When an isolated (01-11)-oriented La2O3 film with 6 cation layers, taken from the hexagonal P-3m1 structure (p(2×1), on each face 1 O each exchanged for 2 Cl per 55 Å² cell, hkl on a = 3.9, b = 3.9, c = 6.1 Å) is calculated with r2SCAN+rVV10 (remark: not checked against measurements), the average Bader charge on the cations of cation plane 1, counting inwards from the surface (mean of the two sides) is 2.08 e, the average Bader charge on the cations of cation plane 2, counting inwards from the surface (mean of the two sides) is 2.08 e and the average Bader charge on the cations of cation plane 3, counting inwards from the surface (mean of the two sides) is 2.08 e. When the Mg_Ti-H_i complex in anatase (titanium(IV) oxide) (charge 0, spin 1/2, about Cs symmetry, nucleus: O with 3 Ti at 1.91 to 2.00 Å, 2.7 Å from the atom with the most spin, mean of 2 alike) is calculated with r2SCAN on HSE06 geometries (remark: this charge is never the stable one), the ¹⁷O quadrupolar coupling constant C_Q is -1.01 MHz and the ∫(ρ↑ − ρ↓) dV over the atom's Voronoi cell is 0.047 electrons. When Tc on Ge's site in rutile GeO2 [P42/mnm] (charge -1, spin 1, about D2h symmetry, nucleus: Ge with 6 O at 1.83 to 1.93 Å, 2.9 Å from the atom with the most spin, mean of 2 alike) is calculated with DD-PBE0 on HSE06 geometries (remark: the isotropic part lacks core polarization), the isotropic ⁷³Ge hyperfine constant is 4.76 MHz and the ⁷³Ge axial hyperfine parameter b (defined by A∥ = a + 2b) is 0.09 MHz. We ran DD-r2SCAN on the Zr_Si-V_Si complex in α-quartz silicon(IV) oxide [P3_221, No. 154] (most stable geometry for each charge state) (remark: depends on the cell's size; not checked against measurements) and found that its Ω_rel for q = -1 with E_F at the valence-band maximum is 8.7 Å³ and its relaxation volume at charge -1, Fermi level at the bottom of the conduction band is -12.0 Å³. When an O vacancy near the interface of SiO2 on the polar faces of 4H-SiC (3.1 Å into the amorphous SiO2 from interface 1, the Si face, (0001), of 4H-SiC against SiO2, total charge 0, reaction: Si-Si + NH3 → Si-NH2 + H-Si) is calculated with r2SCAN+rVV10 (remark: one path at one site in one model; the bonds that change differ from those named; an end point may not be fully relaxed; not checked against measurements), the TS energy referenced to the separated reactants, neutral site and gas-phase NH3 is 1.47 eV. We ran r2SCAN meta-GGA on cubic ruthenium monosilicide [Pm-3m, No. 221] ((100) biaxial tension, equal in-plane strains, zero out-of-plane normal stress) (remark: past the first instability in r2SCAN) and found that its ρv² of the softest acoustic branch as q → 0 (ε_biaxial = 8%) is 10.6 GPa and its ρv² of the softest acoustic branch as q → 0 (ε_biaxial = 12%) is -15.9 GPa. When Ge on Al's site next to Mg on Al's site in wurtzite AlN [P63mc] (in its lowest form at each charge) is calculated with DD-r2SCAN (remark: not checked against measurements), the Ω_rel for q = +1 with E_F at the valence-band maximum is 5.7 Å³, the relaxation volume at charge +1, Fermi level at the bottom of the conduction band is 12.8 Å³, the dΔE_f/dε for (001) in-plane biaxial strain (positive in tension), q = +1, ε_F = 0 at the VBM is -59 meV/%, the minimum ∂E_form/∂ε over orientations, uniaxial tension along [100] with lateral relaxation, charge state +1, Fermi level at E_v is -23 meV/% and the max ∂E_form/∂ε for [100] uniaxial stress, tension positive, maximum taken over orientations, charge state q = +1, ε_F = VBM is -20 meV/%. When the V_O-V_O complex in θ-aluminum(III) oxide (charge -1, spin 1/2, on the O site with 3 Al at a mean 1.83 Å and the O site with 3 Al at a mean 1.79 Å, about C1 symmetry, nucleus: Al with 4 O at 1.89 to 2.07 Å, with the most spin) is calculated with PBEsol on HSE06 geometries, the ²⁷Al quadrupolar coupling constant is -8.11 MHz and the ∫(ρ↑ − ρ↓) dV over the atom's Voronoi cell is 0.194 electrons.